| crystal | symmetry | method | reflectance contrast between polarisations at 800 nm [points] |
|---|---|---|---|
| Th₂CN | #166 | r2SCAN | 3 |